Computed values

Crystal	Case	Method	Remark	Result
Si0.5Ge0.5(100)-(2×1), with one H on each dimer atom	surface Ge atom (bonded to 2 H and 2 Ge; 0.1 Å above the adsorbate-free surface's top heavy atom) beside reacted tBuOH (split into C4H9O (on Si) and H (on Ge)), coverage 0.82 per nm²	r2SCAN+rVV10	one random arrangement of the alloy; other products may be lower	shortest bond length Ge-H 1.53 Å; longest bond length Ge-H 1.54 Å; shortest bond length Ge-Ge 2.42 Å; longest bond length Ge-Ge 2.43 Å
pristine (001) facet of m-HfO₂	Ge atom (in GeH3; bonded to 3 H, and to O of the surface) of reacted GeH4 (split into GeH3 (on O) and H (on Hf)), adsorbed at an areal density of 0.95/nm²	r2SCAN+rVV10	the surface is metastable, as it has a lower form; other products may be lower	shortest bond length Ge-H 1.52 Å; longest bond length Ge-H 1.55 Å; bond length Ge-O (to the surface) 1.76 Å; height above the adsorbate-free surface's top heavy atom 1.7 Å